[HSEsol] CuCoCaGe2 (I-4m2), neutral Ge on the Cu site, cell size N_atoms = 25 (remark: doubtful: the cells may be in different spin or electronic states, so their differences needn't come from the stated change): near-Fermi-level density of states (DOS, window half-width ≈ 0.4 eV) = 0.242 states/eV per atom, spin polarisation near the Fermi level = -5.54 %, total magnetization of the cell = 9.115 μ_B, maximum local spin moment = 1.823 μ_B
[PBEsol] ThNa2As2(10-11) slab (P-3m1), film thickness 17.2 Å: E_vac − E_CBM = 4.22 eV
[r2SCAN] YSrSe2F(100) slab (P4/nmm), film thickness 8.1 Å: IP = 4.86 eV
[r2SCAN] RuB (I4_1md): formation enthalpy = -0.27 eV atom⁻¹
[vdW-DF2] Ti2La2O7 (C2/m) (remark: doubtful): hole eff. mass (directional harmonic avg.) = 2.317 m₀
[MEAM (force field)] Co3Mn (R-3m): B0 = 189 GPa
[r2SCAN+D4] ordered Ga0.125Al0.875P (P-42m), neutral Al vacancy (site 3 of 4), vs. pure elements, 64 atoms/cell: defect formation energy = 5.50 eV
[PBEsol] SnNiHf4 (P4/mcc): formation enthalpy = -0.32 eV atom⁻¹